* Rh4Ti2SiGe in Cmmm, no. 65: HISS (remark: doubtful: the cell and its end members may not have kept one structure) mixing energy relative to TiRh2Si and TiRh2Ge in the I4/mmm structure 1.592 meV/atom